Simulation summary

Q: What does r2SCAN+rVV10//rev-vdW-DF2 give for RuO(EtCp) adsorbed on Ru(10-15) precovered with 11.8 O per nm² (A = 1.35 nm²) (remark: the same calculation in rev-vdW-DF2 missed its lab check on clean surfaces; the layer rearranges into a higher form than its reference, and a lower one may exist; an adsorbate's ring lies on the surface, and has nearly left its metal; the search may have missed a lower arrangement of the layer; it binds differently on the clean surface)?
A: The change in adsorption energy from the clean surface (positive if weaker) is 3.11 eV.

Q: What does RPBE//rev-vdW-DF2 give for (CH3)3CNH2 on Rh(111) in the presence of preadsorbed EtCp (1.9 ligands/nm²) (A = 1.57 nm²) (remark: the same calculation in rev-vdW-DF2 missed its lab check on clean surfaces; the clean surface's cell may differ in width)?
A: The change in adsorption energy from the clean surface (positive if weaker) is 0.14 eV.

Q: What does rev-vdW-DF2 give for atomic O adsorbed on Mo(321) precovered with 1.2 ethylbenzene per nm² (1.67 nm² cell, PhEt: ethylbenzene) (remark: this method missed its lab check on clean surfaces; the clean surface's cell may differ in width)?
A: The change in adsorption energy from the clean surface (positive if weaker) is -0.09 eV.

Task: estimate the rev-vdW-DF2 result for the CH3OH adsorbate on the Ir(211) slab with a pre-existing adlayer of 1.6 Cp rings/nm² (A = 1.82 nm²) (remark: this method missed its lab check on clean surfaces; the clean surface's cell may differ in width).
Answer: change in adsorption energy from the clean surface (positive if weaker) 0.12 eV